Cu₇Si₂ (P3̄m1), at 3 GPa by r2SCAN meta-GGA → reflectance at 589 nm 41.04 %, refractive index at 589 nm 2.019, extinction coefficient at 589 nm 2.141, refractive index at 193 nm 1.630, extinction coefficient at 193 nm 1.928
NbRu₂CoAl₂ (Pmma) by AM05 → formation energy -0.5 eV per atom
PbZrO3 (R-3c), on the lattice of CaZrO3 by r2SCANh → calculated band gap 4.0 eV
La₃Y₂LuO₉ (P3m1), ε_biax = -2.25% in the (101̄0) plane by r2SCAN meta-GGA → lattice constant c 17.46 Å, density 6.913 g/cm³, mean distance to the nearest neighbour 2.310 Å, shortest distance from Y to its first shell of neighbours 2.235 Å, strain normal to the (10-10) plane 3.326 %